Simulation summary

compound	symmetry	case	theory	electron work function [eV]
FeTcTi2(11-23)	R-3m	-	r2SCAN meta-GGA	3.94
CaLaAg3	Cmcm	(010) surface	r2SCAN meta-GGA	2.90
BaCuN(1 1 2)	P42/mmc	-	r2SCAN+rVV10	2.85
Au2CuTi3(0 0 1)	Pmma	-	DFT (PBEsol)	4.85
Heusler Co2FeGe(1 1 1)	-	-	r2SCAN meta-GGA	4.68
Au4Pd5Sn(1 0 0)	P4/m	-	r2SCAN meta-GGA	4.77
Ni3Al2Si3	Pmmn	(102) surface, no spin	r2SCAN meta-GGA	4.82
Ga2Ni(1 0 0)	Immm	nonmagnetic calculation	r2SCAN meta-GGA	4.72
Ta3Co2Pd2	I4/mmm	(107) surface	r2SCAN meta-GGA	4.54
MnFeAl2	I4/mmm	(100) surface	r2SCAN meta-GGA	4.54
FeSiTa4(1 0 0)	P4/mcc	-	r2SCAN meta-GGA	4.29
Be3SiW2(10-10)	P63/mmc	-	r2SCAN meta-GGA	4.98
Ir5Al4Si2	P-3m1	(0001) surface	r2SCAN meta-GGA	4.81
B5CN4(0 1 3)	Pmma	-	r2SCAN meta-GGA	4.43
copper selenophosphate(1 0 2)	I-42m	-	r2SCAN meta-GGA	5.46
Hf2TaSi2	P4/mbm	(201) surface	r2SCAN meta-GGA	4.34
BaGe3Sr(1 0 1)	Cmcm	-	r2SCAN meta-GGA	3.11
Au5Hf12Os4Re5(1 0 0)	Cmmm	-	r2SCAN meta-GGA	4.88
RhTe	P63/mmc	(11-20) surface	r2SCAN+rVV10	4.66
BeTa(0 2 1)	Cmcm	-	r2SCAN meta-GGA	5.02
Ni3TiZn4(01-12)	R-3m	nonmagnetic calculation	DFT (PBEsol)	4.53
Ba5Ge3	P4/ncc	(102) surface	DFT (PBEsol)	2.41
cubic nickel diphosphide(1 1 0)	Pa-3	nonmagnetic calculation	DFT-LDA	5.12
B3Co2NiTaW2(1 1 0)	P21/c	nonmagnetic calculation	r2SCAN meta-GGA	4.78